Calculated properties

We ran DD-RSH-CAM on a Ca substitutional on Ba in rhombohedral BaTiO$_3$ and found that its ε(3+/0) − E$_v$ is 1.43 eV and its E$_c$ − ε(3+/0) is 3.76 eV.
When La on Zr's site next to W on Hf's site in HfZrO4 in Pc (polar orthorhombic phase, Hf and Zr in alternate (001) planes, charge -3, spin 1, about C1 symmetry, nucleus: O with 1 Hf at 2.02 Å, 1 W at 2.10 Å and 1 La at 2.40 Å, 2.1 Å from the atom with the most spin) is calculated with r2SCAN on HSE06 geometries (remark: in a test radical the isotropic part was over 25% off the all-electron value), the isotropic ¹⁷O hyperfine constant A$_{iso}$ is -5.20 MHz and the A$_{dip}$(¹⁷O) (A∥ = A$_{iso}$ + 2A_dip) is 2.20 MHz.
We ran HSE06 ΔSCF on r2SCAN+rVV10 geometries on a C atom (in C5HF6O2; bonded to O and 2 C; one of 2 alike) of reacted hexafluoroacetylacetone (enol) (split into C5HF6O2 (on Hf) and H (on O)) on hydroxylated (-111) surface of monoclinic HfO$_2$ (2.3 terminal OH/nm², 2.3 bridging OH/nm², 2.3 H$_2$O/nm²) (adsorbate coverage of 0.76 per nm²) (remark: its lab check passed, but had no case like this; other products may be lower; less sure, as electrons probably drifted into a level that the hole pulls down) and found that its BE(C 1s) relative to E$_{vac}$ of the surface prior to adsorption (single-line experimental calibration) is 292.76 eV.
We ran DFT (r2SCAN) on wurtzite GaN alloyed with Be and Ti at 12.5% and 12.5% of the cation sites, respectively (zero stress, single Ga$_{36}$Be$_6$Ti$_6$N$_{48}$ SQS, homogeneous polarization switching via the nonpolar h-BN-like phase) (remark: not checked against measurements) and found that its energy barrier for polarization reversal is 343.0 meV per formula unit, its energy of the switched state relative to the initial state, with the dopant sites unchanged is 0.9 meV per formula unit and its ½ΔP on switching, c-axis component is 133.6 μC cm⁻².
When the HCl-assisted H$_2$O$_2$ oxidation of the Si-Si bond of the Si model cluster Si(SiH$_3$)$_2$F-SiH$_3$ in aqueous solution (one-step oxidation mechanism, with 3 additional explicit waters, etchant as a preformed complex at 1 M) is calculated with LC-ωPBE-D3(BJ)/SMD//B3LYP-D4 (remark: this method missed its lab check), the reactant-complex free energy at 25 °C, referenced to the free reactants is 14.8 kJ/mol, the TS free energy vs. isolated reactants (2 new Si-O bonds, Si-Si and O-O cleaved, 2 H transfers) at 25 °C is 121.6 kJ/mol and the Gibbs free energy change from the separated reactants to the product complex at 25 °C is -498.0 kJ/mol.
When an O atom (bonded to 4 In; 3.47 Å from the defect) at interstitial H (charge -1; as a hydroxyl; nearest metals In at 2.6 Å, In at 2.8 Å, In at 2.8 Å, In at 2.8 Å and Ga at 2.8 Å) in amorphous In-Ga-O with In:Ga = 2:1 is calculated with LAK on r2SCAN geometries (remark: such values missed their lab check; a learned potential made the glass; metals trap two of the electrons, and in HSE06 such forms are almost never as stable as charge +1; includes a lasting rearrangement of the glass), the oxygen-17 quadrupolar coupling C_Q is 3.51 MHz.
We ran HSE06 on r2SCAN+rVV10 geometries on monoclinic (P21/c) HfO2 with Se on 1.56% of the anion sites (stress-free, Hf32O63Se cell) (remark: not checked against measurements) and found that its theoretical bandgap energy (counting any defect levels) is 4.4 eV.
We ran DFT (r2SCAN) on a Ca substitutional on Al adjacent to a vacant Al site in AlN (spin magnetic moments of 1 and 0 μB in charge states +1 and 0, respectively) (remark: the same atoms are lower as another defect) and found that its configuration-coordinate difference ΔQ between the q = +1 and q = 0 equilibrium geometries is 1.17 amu^½ Å and its maximum atomic displacement between charge states +1 and 0 is 0.11 angstrom.
When B at the Au Σ11 (113) symmetric tilt GB with [1-10] tilt axis (fcc) (solute coverage of one atom per 0.71 nm²) is calculated with DFT (r2SCAN) (remark: not checked against measurements), the interstitial free-surface segregation energy relative to bulk Au, solute left where the cleavage places it (negative when bound) is -0.92 eV.
When an ordered substitutional alloy with Hf occupying 1/16 of the Mo sites in Mo in Im-3m (neutral Mo$_{15}$Hf supercell, space group Pm-3m, uniaxial tension along [100], transverse stresses relaxed) is calculated with DFT (r2SCAN), the volume strain ε$_V$ in tension at ε = 1% is 0.5 %, the volume strain ε$_V$ in tension at ε = 2.5% is 1.2 %, the volume strain ε$_V$ in tension at ε = 5% is 2.4 %, the volume strain ε$_V$ in tension at ε = 7.5% is 3.6 %, the volume strain ε$_V$ in tension at ε = 10% is 4.6 % and the volume strain ε$_V$ in tension at ε = 12.5% is 5.3 %.
We ran r2SCAN+rVV10 on RuCp2 adsorbed on Pt(111), with a quarter layer of O in fcc hollows (2×2) (associative (non-dissociative) adsorption at 0.94 nm⁻²) (remark: the program warned about an electronic state; partly dissociated, with a bond stretched by over 18%; a bond of the surface opens) and found that its shortest Ru(adsorbate)-Pt(surface) bond length is 2.78 angstrom, its shortest Ru(adsorbate)-O(surface) bond length is 2.10 angstrom, its shortest C(adsorbate)-Pt(surface) bond length is 2.07 angstrom, its shortest C(adsorbate)-O(surface) bond length is 1.45 angstrom, its largest change in Ru–C bond distance upon adsorption is 1.380 angstrom and its largest C-C bond length change, adsorbed minus free molecule is 0.102 angstrom.
We ran DD-PBE0 on HSE06 geometries on a Li substitutional on Ga adjacent to a S substitutional on N in GaN (charge 0, spin 1/2, about Cs symmetry, nucleus: S with 3 Ga at 2.23 to 2.25 Å and 1 Li at 2.25 Å, part of the defect, 3.19 Å from the atom with the most spin) (remark: the isotropic part lacks core polarization) and found that its ³³S Fermi contact hyperfine coupling is 10.2 MHz and its anisotropic ³³S hyperfine parameter b (A∥ = a + 2b) is 3.75 MHz.
We ran CCSD(T)//ωB97X-D3(BJ) on gaseous TiCpF2 (name: (cyclopentadienyl)difluorotitanium) (remark: not checked against measurements; a ground state's spin is unsure) and found that its EA_adiab is 0.48 eV and its VDE (anion) is 0.87 eV.
We ran DFT (r2SCAN) on an O atom (bonded to 3 Ga; 3.78 Å from the defect) at an O vacancy holding one H (charge -1; as H on metal; the missing O was bonded to 3 Ga; nearest metals Ga at 1.5 Å, Ga at 1.7 Å, Ga at 2.0 Å, Ga at 3.1 Å and Ga at 3.3 Å) in amorphous Ga2O3 (remark: not checked against measurements; a learned potential made the glass; metals trap two of the electrons; without the cell's charged background, about 0.2 eV higher per unit of positive charge; with the core hole its sign may differ) and found that its O 1s binding energy shift in the initial-state approximation, relative to the O mean in the pristine film is 0.35 eV and its O 1s BE shift (initial state only, same atom, defective minus pristine) is -0.07 eV.
We ran DFT (r2SCAN) on an O atom (bonded to 2 In and 1 Zn; 3.92 Å from the defect) at interstitial H (charge +1; as a hydroxyl; nearest metals Zn at 2.4 Å, Zn at 2.4 Å, In at 2.5 Å, In at 2.6 Å and Ga at 2.7 Å) in non-crystalline In–Ga–Zn oxide with [In]:[Ga]:[Zn] = 2:1:2 (remark: not checked against measurements; a learned potential made the glass; without the cell's charged background, about 0.2 eV higher per unit of positive charge; with the core hole its sign may differ) and found that its O 1s binding energy shift in the initial-state approximation, relative to the O mean in the pristine film is -0.52 eV and its O 1s BE shift (initial state only, same atom, defective minus pristine) is 0.20 eV.
We ran ωB97M-V//ωB97X-D3(BJ) on the gas-phase ligand exchange TiH(CH3)Cp2 + SiH4 → TiH2Cp2 + SiH3CH3 and found that its Eckart tunnelling correction κ for the highest-energy TS at 100 °C is 1, its Eckart tunnelling correction κ for the highest-energy TS at 200 °C is 1, its Eckart tunnelling correction κ for the highest-energy TS at 300 °C is 1 and its Eckart tunnelling correction κ for the highest-energy TS at 400 °C is 1.